{"formula": "pristine Ru(10-10) after an uptake of 2.2 O atoms nm⁻²", "case": "recoil ejection of O from the surface, single trajectory, topmost O bonded to 3 Ru atoms of the slab and given 6.315 eV of kinetic energy along the outward normal, 0.92 nm² supercell, T = 0 K", "xc": "r²SCAN molecular dynamics", "normal kinetic energy of the O atom at 6.38 fs [eV]": 4.94, "normal kinetic energy of the O atom at 14.24 fs [eV]": 2.74, "normal kinetic energy of the O atom at 24.53 fs [eV]": 1.56, "normal kinetic energy of the O atom at 37.46 fs [eV]": 0.87, "normal kinetic energy of the O atom at 55.93 fs [eV]": 0.49, "normal kinetic energy of the O atom at 76.79 fs [eV]": 0.33}
{"formula": "aminated m-HfO2(001) holding bridging NH2 and bridging OH at 3.8 and 3.8 per nm² respectively", "case": "recoil ejection of O from the surface, outward normal impulse on the oxygen atom, bound to the surface via 2 hafnium neighbors and recessed 1.25 Å from the highest atom, recoil energy 11.03 eV, one trajectory in a 1.06 nm² cell at 0 K", "xc": "r²SCAN molecular dynamics", "normal kinetic energy of the O atom at 4.78 fs [eV]": 9.43, "normal kinetic energy of the O atom at 10.22 fs [eV]": 6.53, "normal kinetic energy of the O atom at 15.69 fs [eV]": 4.42, "normal kinetic energy of the O atom at 23.75 fs [eV]": 2.97, "normal kinetic energy of the O atom at 32.74 fs [eV]": 2.18, "normal kinetic energy of the O atom at 43.24 fs [eV]": 1.73}